DFT results

Task: estimate the a mean-field microkinetic model on r²SCAN+rVV10//rev-vdW-DF2 (worse than guessing on published processes) result for thermal ALD of CoSi2 on Si-terminated CoSi2(111) from CoCl2, then Si3H8 (doses: 10 Pa for 2 s then 100 Pa for 10 s, with 5 s purges) (remark: this model missed its lab check; growth from the precursor alone may be false; some by-products' volatility is assumed; saturation is unsure, as dense layers rebuild the surface; self-limited growth; the amount may depend on the film's assumed reach; growth that counts as self-limited may still rise with the dose).
Answer: net Co atom uptake per ALD cycle at 400 °C 30 atoms/nm² and net Si atom uptake per ALD cycle at 400 °C 60 atoms/nm²